Computed values

Hf3ZrCN3 (R3m), +0.5% uniaxial strain along [0001] | PET-OMat-S (machine-learned potential) | volume per atom: 12.0 Å^3/atom
Pt3ZnO6 (Cmmm) | DFT-PBEsol (remark: doubtful) | electron effective mass: 1.40 m0
orthorhombic O8 Si2 Sn1 Zr1 (Immm), -4.5% (001) biaxial strain | DFT-PBEsol | longest Zr bond length in the first coordination shell: 2.101 angstrom | ε_⊥ (normal to the (001) plane): 0.963 %
C1b MnCoSb | DFT-PBE | magnetization M: 1.07 μB/atom; vs measured: saturation moment per atom 1.4 μB (C1b)
ZrTi2MoSi8 (C222) | DFT-PBE | volume per atom: 14.6 Å^3/atom
trigonal Al2 C2 Nb3 Ti1 (P-3m1), +2% biaxial strain parallel to (0001), zero out-of-plane strain | PET-OMAD-S (machine-learned potential) | ΔE vs. the undeformed cell: 11.95 meV/atom | average in-plane stress (tensile positive): 6.465 GPa
monoclinic Ge1 Si3 (C2) | GFN1-xTB (tight binding) | volume per atom: 23.7 Å^3/atom
rhombohedral Cs1 F4 Lu1 (R-3m), using the RbLuF4 cell parameters | DFT-PBEsol | bulk modulus: 86 GPa
hexagonal Mo1 Pt1 (P-6m2), -3% (0001) biaxial strain | DFT-PBEsol | volume per atom: 14.4 Å^3/atom
orthorhombic Ga1 In1 P1 Sb1 (Pmm2) | PBEsol+D3 | volume per atom: 26.9 Å^3/atom
Cd3Hg3Be5ZnS12 (P31m) | DFT (r2SCAN) | calculated minimum vertical band gap: 1.204 eV
trigonal F5 Li2 O1 Sb1 (P3_1), +1.6% biaxial strain parallel to (0001), zero out-of-plane strain | HSE06@PBE | calculated minimum vertical band gap: 4.522 eV
monoclinic Al2 B1 In3 N6 (Cm) | SevenNet-0 (machine-learned potential) | lowest q = 0 optical phonon frequency ν_opt (minus sign if imaginary): -393.6 1/cm
TiHf2S4Se2 (P-3m1) | HSEsol | calculated minimum vertical band gap: 0.661 eV
tetragonal Al2 N1 P1 (P-4m2), Pm atomic arrangement with 67% mixed pairs | DFT-PBEsol | energy relative to the R3m ordering: -63.76 meV/atom
monoclinic Pt1 Te4 V1 (P2/m) | MACE-MPA-0 (machine-learned potential) (remark: doubtful: it includes the strain energy of another functional's geometry) | heat of formation: -0.34 eV/atom